Calculated properties

Formula & Space group & System & Method & Result & observed \\
\hline
Sc2Pt2GeTe & I-42d & - & r2SCAN & formation enthalpy -1.2 eV/atom & - \\
realgar (As4S4) & P21/c & - & r2SCAN+rVV10 & calculated density 3.55 g/cm³; energy above the convex hull of competing phases 24 meV/atom; cohesive energy 3.21 eV/atom & density 3.56 g/cm³ (realgar) \\
(110) Mo7Re4RuAl2 surface & P4/mmm, tetragonal & - & r2SCAN & surface energy σ 2.8 J m-2 & - \\
SrCdO2 & Fd-3m & - & r2SCAN & calculated density 6.48 g/cm³; energy above the convex hull of competing phases 28 meV/atom; cohesive energy 4.23 eV/atom & - \\
In5Sn24Sb5 & F-43m, cubic & - & r2SCAN & calculated density 4.85 g/cm³; energy above the convex hull of competing phases 94 meV/atom; cohesive energy 3.01 eV/atom & - \\
L12 Fe3Ge & - & - & revTPSS & computed band gap 0.0 eV & - \\
LuVIr2SbAs & P-4m2, tetragonal & temperature: 300 & Boltzmann equation in PET-MAD, on a structure that the potential relaxed and DFT didn't & wave-like tunneling fraction of κL at room temperature from the Boltzmann transport equation with a machine learning potential 1.54 %; relative weight of the four-phonon channel in the scattering of phonons that carry heat, from MLIP-based Boltzmann transport at room temperature 4.2 %; MLIP-BTE mean free path Λ50 at 50% thermal conductivity accumulation at room temperature 44.8 nm; BTE-calculated a-axis lattice thermal conductivity κL at room temperature using a machine learning potential (MLP) 5.60 W/mK; b-axis lattice thermal conductivity at room temperature (machine-learned interatomic potential, phonon BTE) 5.60 W/mK; lattice thermal conductivity κL in the c direction at room temperature from the phonon BTE with a machine learning interatomic potential 4.59 W/mK & - \\
GeSO4 & Pnma, orthorhombic & - & r2SCAN+rVV10 & bulk modulus B 30 GPa & - \\